{"formula": "iodine monochloride", "sg": "P2₁/c", "xc": "r2SCAN+D4", "electric field gradient V_zz at the Cl site [10²¹ V/m²]": 34.41, "EFG asymmetry parameter η at Cl": 0.06, "³⁵Cl NQR frequency [MHz]": 34.00, "³⁵Cl nuclear quadrupole coupling constant [MHz]": 67.97}
{"formula": "HgPdCl₆", "sg": "P-31c", "xc": "r2SCAN+rVV10", "electric field gradient V_zz at the Cl site [10²¹ V/m²]": 27.35, "EFG asymmetry parameter η at Cl": 0.51, "³⁵Cl NQR frequency [MHz]": 28.17, "³⁵Cl nuclear quadrupole coupling constant [MHz]": 54.03}
{"formula": "GaTeCl", "sg": "Pnnm", "xc": "DFT (r2SCAN)", "electric field gradient V_zz at the Cl site [10²¹ V/m²]": 17.25, "EFG asymmetry parameter η at Cl": 0.01, "³⁵Cl NQR frequency [MHz]": 17.04, "³⁵Cl nuclear quadrupole coupling constant [MHz]": 34.08}
{"formula": "AlPBr₄Cl₄", "sg": "P-43m", "xc": "r2SCAN+D4", "electric field gradient V_zz at the Cl site [10²¹ V/m²]": 32.97, "EFG asymmetry parameter η at Cl": 0.00, "³⁵Cl NQR frequency [MHz]": 32.57, "³⁵Cl nuclear quadrupole coupling constant [MHz]": 65.13}
{"formula": "tin dichloride difluoride", "sg": "I4/mmm", "xc": "DFT (r2SCAN)", "electric field gradient V_zz at the Cl site [10²¹ V/m²]": 27.47, "EFG asymmetry parameter η at Cl": 0.00, "³⁵Cl NQR frequency [MHz]": 27.13, "³⁵Cl nuclear quadrupole coupling constant [MHz]": 54.27}
{"formula": "AlAsCl₈", "sg": "F-43m", "xc": "r2SCAN+D4", "electric field gradient V_zz at the Cl site [10²¹ V/m²]": 37.33, "EFG asymmetry parameter η at Cl": 0.00, "³⁵Cl NQR frequency [MHz]": 36.87, "³⁵Cl nuclear quadrupole coupling constant [MHz]": 73.75}
{"formula": "HCl", "sg": "Cmc21", "xc": "r2SCAN+rVV10", "electric field gradient V_zz at the Cl site [10²¹ V/m²]": 27.92, "EFG asymmetry parameter η at Cl": 0.19, "³⁵Cl NQR frequency [MHz]": 27.73, "³⁵Cl nuclear quadrupole coupling constant [MHz]": 55.15}
{"formula": "chlorine nitrate", "sg": "P2₁", "xc": "DFT (r2SCAN)", "electric field gradient V_zz at the Cl site [10²¹ V/m²]": 60.51, "EFG asymmetry parameter η at Cl": 0.09, "³⁵Cl NQR frequency [MHz]": 59.84, "³⁵Cl nuclear quadrupole coupling constant [MHz]": 119.53}
{"formula": "nitryl chloride", "sg": "Pmmn", "xc": "DFT (r2SCAN)", "electric field gradient V_zz at the Cl site [10²¹ V/m²]": 44.93, "EFG asymmetry parameter η at Cl": 0.14, "³⁵Cl NQR frequency [MHz]": 44.53, "³⁵Cl nuclear quadrupole coupling constant [MHz]": 88.76}
{"formula": "NH2Cl", "sg": "P21", "xc": "r2SCAN+D4", "electric field gradient V_zz at the Cl site [10²¹ V/m²]": 46.78, "EFG asymmetry parameter η at Cl": 0.02, "³⁵Cl NQR frequency [MHz]": 46.21, "³⁵Cl nuclear quadrupole coupling constant [MHz]": 92.42}
{"formula": "(ClO₂)BF₄", "sg": "Cc", "xc": "r2SCAN+D4", "electric field gradient V_zz at the Cl site [10²¹ V/m²]": -19.53, "EFG asymmetry parameter η at Cl": 0.21, "³⁵Cl NQR frequency [MHz]": 19.42, "³⁵Cl nuclear quadrupole coupling constant [MHz]": 38.57}
{"formula": "NOClF₂", "sg": "P2₁/m", "xc": "r2SCAN+D4", "electric field gradient V_zz at the Cl site [10²¹ V/m²]": 68.31, "EFG asymmetry parameter η at Cl": 0.19, "³⁵Cl NQR frequency [MHz]": 67.88, "³⁵Cl nuclear quadrupole coupling constant [MHz]": 134.95}